Computed values

We ran r2SCAN+rVV10 on orthorhombic Br4CsTl3 [Cmmm] and found that its formation energy is -1.18 eV per atom.
When tetragonal Ag3CaMg2 [P4/mmm] is calculated with DFT-r2SCAN, the plasma frequency is 6.52 eV, the rms Fermi velocity is 9.22 ×10⁵ m/s, the resistivity times mean free path is 11.5 ×10⁻¹⁶ Ω m², the lowest plasma frequency is 5.55 eV, the highest plasma frequency is 6.95 eV and the resistivity times mean free path along best axis is 10.7 ×10⁻¹⁶ Ω m².
When monoclinic AlGa2S6Sc [C2/c] is calculated with DFT-r2SCAN, the mean electron effective mass is 1.20 electron masses.
We ran DFT-r2SCAN on triclinic Au5Si [P1] and found that its resistivity times mean free path along worst axis is 25.9 ×10⁻¹⁶ Ω m².
We ran DFT-r2SCAN on YNi2Sb [P63/mmc] and found that its colour CIELAB (L*) is 69, its colour CIELAB (a*) is 1, its colour CIELAB (b*) is 1 and its colour CIELAB (C*) is 1.
We ran DFT-r2SCAN on orthorhombic Cu5Ga2Sr [Immm] and found that its electrons per atom (filled shells, Cu 3d) is 9.8, its band centre from the Fermi level (filled shells, Cu 3d) is -3.03 eV, its electrons per atom (filled shells, Ga 4s) is 1.5, its band centre from the Fermi level (filled shells, Ga 4s) is -6.40 eV, its electrons per atom (filled shells, Ga 4p) is 2.8 and its band centre from the Fermi level (filled shells, Ga 4p) is -2.67 eV.
We ran DFT-r2SCAN on orthorhombic Co4Sc3Ta [Pmmm] and found that its site moments (Ta) is -0.25 μB.
We ran DFT-r2SCAN on tetragonal As2EuRu2 [I4/mmm] and found that its plasma frequency is 3.39 eV, its rms Fermi velocity is 4.30 ×10⁵ m/s, its resistivity times mean free path is 19.6 ×10⁻¹⁶ Ω m², its lowest plasma frequency is 3.06 eV, its highest plasma frequency is 3.97 eV and its resistivity times mean free path along best axis is 14.4 ×10⁻¹⁶ Ω m².